When ordered Si0.5Ge0.5 (#156) is calculated with GFN1-xTB (tight binding), the volume is 23.2 Å³ per atom.
We ran HSE06 on chalcopyrite copper gallium diselenide and found that its theoretical band gap is 1.36 eV. In the lab, CuGaSe2 (I-42d) shows a band gap of 1.68 eV (chalcopyrite, 300 K).
We ran PBEsol on TaGa3 (I4/mmm) (+1.2% biaxial strain in the (001) plane) (remark: doubtful) and found that its resistivity times mean free path, ρλ (along c) is 30.96 10⁻¹⁶ Ω m².
When B2AlP2As (#156) is calculated with PBEsol, the elastic constant C33 is 275.2 GPa, the elastic constant C44 is 30.59 GPa, the Poisson's ratio (Hill average) is 0.300, the Vickers hardness (empirical estimate) is 7.512 GPa, the longitudinal speed of sound in a polycrystal is 7.016 km/s and the transverse speed of sound in a polycrystal is 3.751 km/s.
We ran PBEsol on B1 calcium sulfide and found that its electron effective mass is 0.40 electron masses.
We ran PBEsol on Ti3Mo3Al2 (#155) and found that its bulk modulus is 171 GPa.
We ran rev-vdW-DF2 on AlB2-type zirconium diboride and found that its theoretical band gap is 0.00 eV.
We ran LAK on L12 TiPd3 (#221) (remark: doubtful) and found that its density of states within about 0.2 eV of the Fermi level is 0.366 states/eV per atom.